Calculated properties

compound & symmetry & theory & result \\
\hline
Cs2LiTlBi2 & Ibam & r²SCAN+rVV10 & colour parameter L* 65; a* -2; color parameter b* 0.00; CIELAB chroma C* 2 \\
W$_2$Co & I4/mcm & r2SCAN meta-GGA & W-5d N(E$_F$) per eV per W atom 0.70; Co-3d N(E$_F$) per eV per Co atom 0.74 \\